Calculated properties

| Formula | Space group | Theory | Remark | Result |
|---|---|---|---|---|
| LiCdAlTe₃ | Cm, no. 8 | MACE-MPA-0 (machine-learned potential) | - | lowest optical phonon frequency at Γ (imaginary shown as negative) 39.01 cm-1 |
| TiGeSi₂O₈ | Immm, no. 71 | SevenNet-l3i5 (machine-learned potential) | - | average volume per atom 9.0 Å³/atom |
| GaSiO3 | P-31m | r²SCAN | without LO-TO splitting | maximum zone-center phonon frequency (no LO-TO splitting) 828 cm-1 |
| TlGaS2 | I4/mcm | HSE06 | without LO-TO splitting | maximum zone-center phonon frequency (no LO-TO splitting) 388 cm-1 |